| Compound | Space group | Functional | Spin moment at the Eu site [Bohr magnetons] |
|---|---|---|---|
| Eu1 K1 P1 Se4 | P21/m, no. 11 | rVV10 | 6.71 |
| rocksalt europium sulfide | - | HSE06 | 6.89 |
| Li2EuGeS4 | I-42m | LDA | 6.75 |
| EuPO4 (europium phosphate) | P21/c, no. 14 | BLYP | 6.10 |
| EuZn2P2 | P-3m1 | B3LYP | 6.89 |
| Eu3S4 (europium(II,III) sulfide) | I-43d, no. 220 | rVV10 | 6.42 |
| EuB6 (europium hexaboride) | Pm-3m, no. 221 | HSE06+D3 | 6.86 |
| Eu1 Ir2 Si2 | I4/mmm, no. 139 | r²SCAN+D4 | 6.67 |